DFT results

## InAlP2 (P3m1), -0.5% biaxial strain in the (0001) plane
DFT (PBE) results
min. optical phonon freq. at Γ (imag. as negative): 46.90 cm^-1
mean electronic dielectric constant ε$_{∞}$: 9.268

## NbW$_{2}$Mo (#6)
DFT (PBE) results
min. optical phonon freq. at Γ (imag. as negative): 141.9 cm^-1

## Al$_{2}$NP (#160), -1.2% equibiaxial strain in (0001)
vdW-DF-cx results
min. optical phonon freq. at Γ (imag. as negative): 144.7 cm^-1

## Hf$_{3}$SnO$_{8}$ (#115)
DFT (PBEsol) results
min. optical phonon freq. at Γ (imag. as negative): -51.12 cm^-1
mean electronic dielectric constant ε$_{∞}$: 5.168
long-wavelength index of refraction (isotropic average): 2.273
birefringence (n$_{e}$ − n$_{o}$): -0.089